crystal, system, method, remark, result
O-vacancy defect near the interface of an amorphous HfO2 film on amorphous InGaZn4O7, "4.0 Å into the amorphous InGaZn4O7 from interface 1, at a site bonded to 1 In + 3 Zn", r²SCAN, one site in one model; one charge is only metastable; the glass itself may hold the carrier; a nearby site is lower; a lower state of another sort isn't counted; not converged with the cell's size; a lower structure may be missing; the same calculation in HSE06 missed its lab check, (+2/+1) charge transition level above the VBM of amorphous InGaZn4O7 1.99 eV; (+2/0) charge transition level above the VBM of amorphous InGaZn4O7 1.57 eV
V_O with 2 added H near the a-Al2O3/a-InGaZn4O7 interface, 1.9 Å into the amorphous Al2O3 from interface 1, HISS, one site in one model; the passivant doesn't stay bonded at the defect; its depth differs with its charge; the same calculation in HSE06 missed its lab check, (+4/+2) charge transition level above the VBM of amorphous InGaZn4O7 2.94 eV